Crystal  System  Method  d(C–O) at the transition state for the bond being cleaved [Å]  abs(ν_imag) at the TS, rigid slab [1/cm]  Transition-state net Bader charge of the adsorbate [e]  ΔZPE‡ (forward) [eV]
OC(O)CHC(O)O(a) → OC(O)CHCO(a) + O(a) on the Pt(111) facet  -  rev-vdW-DF2  1.92  259  -1.01  -0.07
adsorbed CH3OH splitting into adsorbed CH3 and OH on Rh(111) predosed with 1.9 (EtCp) per nm²  supercell area of 1.57 nm²  rev-vdW-DF2  1.95  598  -0.24  -0.10